Simulation summary

Mg3Cu2In (space group P4/mmm) by HSE06 (remark: without LO-TO splitting) -> highest zone-center phonon frequency 258 cm⁻¹
CdMg₂S₂Se₄Zn₃ (space group P1), -1.5% isotropic strain within the (100) plane by r²SCAN (remark: without LO-TO splitting) -> highest zone-center phonon frequency 362 cm⁻¹
InGa3P2As2 (space group R3m), +1.12% shear strain between [0001] and [1-100] by r²SCAN (remark: without LO-TO splitting) -> highest zone-center phonon frequency 365 cm⁻¹
CsBeBrCl2 (space group Cc) by r2SCAN+D3(BJ) (remark: without LO-TO splitting) -> highest zone-center phonon frequency 606 cm⁻¹
NbRu₂Ti (space group P4/mmm), strained +2.4% in shear between [100] and [001] by r²SCAN (remark: without LO-TO splitting) -> highest zone-center phonon frequency 258 cm⁻¹
Au3InSnBi (space group R3) by PET-OMAD-S (machine-learned potential) (remark: without LO-TO splitting) -> highest zone-center phonon frequency 154 cm⁻¹
Al₂Co₃Cu (space group P4mm), +3% isotropic strain within the (001) plane by r²SCAN (remark: without LO-TO splitting) -> highest zone-center phonon frequency 331 cm⁻¹
Pb4SSe2Te (space group P2/m), -1.6% biaxial strain in the (001) plane by GGA-PBEsol (remark: without LO-TO splitting) -> highest zone-center phonon frequency 167 cm⁻¹